Computed values

ZB InP, interstitial carbon, charge +2 by r2SCAN → d$_{NN}$(C–P) 1.59 Å, C–P stretching force constant for the nearest P atom 45.8 eV/Å², d$_{NN}$(C–In) 2.25 Å, C–In stretching force constant for the nearest In atom 7.7 eV/Å², C–In distance (2nd to 4th nearest In atoms) 3.24 Å, C–In stretching force constant for the 2nd to 4th nearest In atoms 0.0 eV/Å²